Calculated properties

| Compound | Symmetry | System | Functional | Remark | Result |
|---|---|---|---|---|---|
| AuCoO2 | P63/mmc | - | PET-OMAD-S (machine-learned potential) | - | average volume per atom 11 Å³/atom |
| (100)-oriented K2PtSb2 surface | Cmcm | 13.8 Å thick | r²SCAN+rVV10 | doubtful: the cells may differ in a second way, such as a distortion that only some of them made, so their differences needn't come from the stated change | calculated minimum direct energy gap 0.430 eV |
| NiRu3 | P-6m2 | - | HISS | - | electronic DOS in a window of about ±0.2 eV centered on the Fermi energy 0.561 states/eV per atom; mean magnitude of the group velocity on the Fermi surface 6.622 10⁵ m/s |
| Cl5Cs2IrO | Cmcm | neutral chlorine interstitial, 36-atom supercell | DFT-PBEsol | - | total magnetic moment per cell 7 μ_B; largest local spin magnetic moment μ_spin 0.783 μ_B |
| AgAlGa3 | P63mc | neutral silver vacancy, 40-atom supercell | DFT-PBEsol | doubtful | electronic DOS in a window of about ±0.4 eV centered on the Fermi energy 0.348 states/eV per atom |
| Ag6CaGa4 | P-6m2 | gold on the silver site (10-fold site), 1-in-18 replacement | DFT (r2SCAN) | - | unit cell dimension a 7.366 angstrom; lattice parameter c 4.314 angstrom; avg. dopant–NN distance (10 neighbors) 2.929 angstrom; ΔV/V (per-atom volumes) -0.075 % |
| luzonite AsCu3S4 | - | selenium on the copper site (site 1 of 2), 1-in-12 replacement | vdW-DF2 | doubtful: it includes the strain energy of another functional's geometry | substitution energy E_sub 1.5 eV |
| (110)-oriented HfIrPdSc surface | F-43m | 6.9 Å thick | DFT (r2SCAN) | - | specific surface energy 1.5 J m-2 |
| (001)-oriented CoRh surface | P2/m | 12.6 Å thick | DFT (LDA) | doubtful: it includes the strain energy of another functional's geometry | specific surface energy 2.8 J m-2 |
| (100)-oriented stannite-type CuInS4Zn2 surface | - | 8.1 Å thick | HISS | - | calculated E_g 2.7 eV |
| (100)-oriented Ag2CdGeS4 surface | I-42m | 11.2 Å thick | DFT-PBEsol | - | ionisation energy 6.2 eV |
| (001)-oriented Ag2O3Te surface | P21/c | 3.6 Å thick | MS1 | - | ionisation energy 4.5 eV |
| hexagonal Sb2Te | P-3m1 | P substituting for Te (6-fold site), 1 in 12 | HSE06+D3(BJ) | doubtful: it includes the strain energy of another functional's geometry | substitution energy E_sub 0.7 eV |
| ordered NbMoS3.5Se0.5 | Cm | - | r²SCAN+D3(BJ) | - | ΔE_f -1.1 eV atom⁻¹ |
| Au3In4Sb2 | Immm | - | mBEEF | doubtful: it includes the strain energy of another functional's geometry | ΔE_f -0.3 eV atom⁻¹ |
| (100)-oriented Ag4O5Te surface | I4/m | 12.4 Å thick | GAM | doubtful: it includes the strain energy of another functional's geometry | specific surface energy 0.8 J m-2 |